Computed values

Zn3SSe2 [I-4m2], (100) surface, 3.9 Å film
functional: PBEsol
surface energy per unit area: 0.36 J/m2

CaNi4Sb2(001) surface [P42/mnm, No. 136], 9.8 Å thick film
functional: optB88-vdW
remark: doubtful: it includes the strain energy of another functional's geometry
surface energy per unit area: 1.45 J/m2